Calculated properties

α-cristobalite SiO2(101) with 4.9 single silanols per nm², reaction O-Ni(C5H5)* + HCOOH → O-Ni(O2CH)* + CpH (co-reactant's ligand exchange; following O-H* + NiCp2 → O-Ni(C5H5)* + CpH; the grafted Ni is bonded to one O of the surface), 1.63 nm² cell by ωB97M-V//r2SCAN+rVV10 (remark: not checked against measurements) => adsorption energy before reaction (negative if bound) -0.91 eV, reaction energy (from the separated reactants to the separated products) 0.65 eV, reaction energy (from the separated reactants to the separated products, at the best site found) -0.08 eV, reaction energy (from the separated reactants to the adsorbed products, before desorption) -0.15 eV, desorption energy of the gaseous product 0.80 eV
Ca/Ge co-doped rocksalt GaN with 25% Ca and 25% Ge on the cation sites, fully relaxed, single Ga24Ca12Ge12N48 SQS by r2SCAN+rVV10 (remark: not checked against measurements) => lattice constant a 4.452 Å
adsorbate-free cubic-phase TaN(100) with structural distortion, C atom (bonded to H, 2 C and Mg, and to Ta of the surface; C-C 1.57 to 1.63 Å, C-Mg 2.20 Å, C-surface Ta 2.38 Å; one of 2 alike) of intact adsorbed MgCp2, adsorbed at a surface density of 0.65 × 10¹⁴ per cm² by r2SCAN ΔSCF on r2SCAN+rVV10 geometries (remark: not checked against measurements; the thin slab distorts; the surface is metastable, as it has a lower form; partly dissociated, with a bond stretched by over 18%; the slab is probably too thin, so it may be 0.4 eV off) => core-level C 1s binding-energy shift (relative to C bonded to H, 2 C and Mg in gaseous MgCp2, after adding the adsorbate-free surface's work function) -2.51 eV, initial-state part of the C 1s shift (relative to C bonded to H, 2 C and Mg in gaseous MgCp2, after adding the adsorbate-free surface's work function) 0.10 eV, final-state (screening) part of the C 1s shift (relative to C bonded to H, 2 C and Mg in gaseous MgCp2, after adding the adsorbate-free surface's work function) -2.61 eV
ordered Hf0.5Zr0.5O2 [Pc], yttrium–vacancy complex (Y_Hf–Va_O), atomically ordered alloy, global-minimum geometry for each charge state q by DD-r2SCAN (remark: not checked against measurements) => relaxation volume (charge -1, Fermi level at the valence band top) 5.3 Å³, relaxation volume (charge -1, Fermi level at the conduction band bottom) 3.1 Å³, slope of the formation energy with tensile biaxial strain in the (001) plane (charge -1, Fermi level at the valence band top) -110 meV/%, slope of the formation energy with tensile strain under uniaxial stress along [100] (charge -1, Fermi level at the valence band top) -1 meV/%
gaseous SiF3(iPr-amd), name: (N,N'-diisopropylacetamidinato)trifluorosilane by binary-encounter-Bethe (BEB) theory on Hartree-Fock orbitals with an ωB97M-V threshold (remark: not checked against measurements) => electron-impact ionization rate coefficient (Maxwellian electrons, kT = 2 eV) 3.6e-16 m³/s, electron-impact ionization rate coefficient (Maxwellian electrons, kT = 3 eV) 3.1e-15 m³/s, electron-impact ionization rate coefficient (Maxwellian electrons, kT = 5 eV) 2.4e-14 m³/s, electron-impact ionization rate coefficient (Maxwellian electrons, kT = 10 eV) 1.5e-13 m³/s
NbN [P-6m2], interstitial gold (Au_i) by PBEsol on r2SCAN geometries (remark: not checked against measurements; it pushes an atom of N off its site) => solution energy (against bulk Au) 13.04 eV
amorphous InGaZnO_x (In/Ga/Zn molar ratio 4/2/3), O atom (neighbours Ga at 1.90 Å (which has 4 O), Zn at 1.96 Å (4 O), In at 2.13 Å (5 O), Zn at 2.14 Å (4 O); 2.1 Å from the defect) at an O vacancy (charge +2; the missing O was bonded to 1 Ga and 2 Zn; nearest metals Zn at 2.0 Å, Ga at 2.1 Å, Zn at 2.3 Å, In at 3.5 Å and Ga at 3.6 Å), broadened by 1 eV, energy scale aligned to the experimental peak of ZnO by r2SCAN with a full core hole (remark: such values missed their lab check; a learned potential made the glass) => onset of the O K-edge absorption (where the cross-section reaches 0.25 Mb) 532.31 eV, centroid of the O K-edge absorption (over 528 to 548 eV) 538.64 eV, peak energy of the O K-edge absorption (1st of 3 peaks) 534.6 eV, peak energy of the O K-edge absorption (2nd of 3 peaks) 538.6 eV, peak energy of the O K-edge absorption (3rd of 3 peaks) 540.9 eV
reaction (Cp)* → CHCHCHCHCH* on Al-terminated NiAl(100) by rev-vdW-DF2 (remark: this method missed its lab check) => activation barrier from the adsorbed reactant 1.61 eV
COOH on Rh(211) in the presence of preadsorbed acac (1.7 ligands/nm²), 1.78 nm² cell, acac: acetylacetonate by rev-vdW-DF2 => net Bader charge on the adsorbate -0.24 e, work function change on adsorption 0.14 eV, highest harmonic wavenumber of the adsorbate 3042 cm-1
AlSb [F-43m], substitutional Au on the Al site at the Sb-core 30° Shockley partial, Burgers vector 1/6⟨112⟩, line along ⟨110⟩, glide plane (111), core structure: glide set, with its core atoms paired along the line, one defect per 17.5 Å of line by DFT (r2SCAN) (remark: this method missed its lab check in Si) => binding energy to the dislocation (positive if they attract, charge 0) 1.05 eV
AlMo3 [Pm-3n], beryllium replacing aluminum (Be_Al), chemical potentials bounded by the elemental phases or spontaneous vacancy formation, competing compounds not considered by DFT (r2SCAN) (remark: not checked against measurements) => solution energy (Mo-rich, Be from bulk Be) -0.11 eV, solution energy (Al-rich, Be from bulk Be) 0.92 eV
hydrogen loss from adsorbed CH3CH2I (CH3CH2I* → CH3CHI* + H*) on the Ir(111) slab carrying 1.9 preadsorbed C5H4Me groups per nm², 1.61 nm² surface supercell by rev-vdW-DF2 (remark: this method missed its lab check on clean surfaces' barriers; the barrier may be too high, as the path starts above the reactants' lowest state; the clean surface's cell may differ in width) => energy of the transition state less that on the clean surface, both relative to the gas 0.46 eV
W [Im-3m], Be on W's site by PBEsol on r2SCAN geometries (remark: not checked against measurements) => solution energy (against bulk Be) 1.06 eV
MoP [P-6m2], interstitial titanium (Ti_i) by DFT (r2SCAN) => Bader charge of Ti 1.13 e, magnetic moment of Ti 0 μB, relaxation volume 17.1 Å³, shortest Ti-P distance 2.32 Å, shortest Ti-Mo distance 2.44 Å
Si dangling bond (backed by three Si) with added OH near the interface of SiO2 on Si0.75Ge0.25(001) strained to Si, in the Si0.75Ge0.25, 0.8 Å away from interface 2 by HISS (remark: one site in one model; shallow levels aren't counted; a lower structure may be missing; its depth differs with its charge) => stable charge across the gap of Si0.75Ge0.25 0.00 e
germanium (100)-(2×1) surface with one SH group and one hydrogen atom per dimer and the groups lined up on one side of the row, band of the S-H stretch of weakly hydrogen-bonded SH bonded to Ge (one mode per cell) at the reacting site after the step S-H* + SiMe3(NMe2) → S-SiMe3* + HNMe2, 1.3 nm² supercell by DFT (PBEsol) (remark: the product may have lower forms) => mean length of the stretching bonds 1.379 Å